Task: estimate the r²SCAN+U result for the lanthanum magnesium manganese oxide La2MgMnO6 (R-3).
Answer: net magnetic moment μ 0.00 μB/atom

Task: estimate the rev-vdW-DF2 result for intermetallic MgPb2 (P63/mmc).
Answer: density ρ 8.54 g/cm3, energy above the lowest-energy combination of other phases 41 meV per atom and electronic DOS g(E_F) 0.50 per eV per atom

Q: What does r²SCAN+U give for the (121) facet of neodymium iron oxide NdFeO3 (Pnma) (remark: 4f levels left out)?
A: The VBM depth below vacuum is 5.81 eV.

Task: estimate the r²SCAN+rVV10 result for the (110) facet of silver zinc aluminum selenide AgZn2AlSe4 (I-4).
Answer: specific surface energy 0.74 J m-2